First-principles data

| crystal | system | functional | remark | isotropic ¹⁷O HFCC [MHz] | ¹⁷O dipolar hyperfine coupling T (A∥ = a_iso + 2T) [MHz] |
|---|---|---|---|---|---|
| rutile titania | Ti-site Os, charge -1, spin 1/2, about C2h symmetry, nucleus: O with 2 Ti at 1.87 to 1.93 Å and 1 Os at 2.06 Å, 2.06 Å from the atom with the most spin, mean of 2 alike | r2SCAN on HSE06 geometries | in a test radical the isotropic part was over 25% off the all-electron value | -1.29 | 0.61 |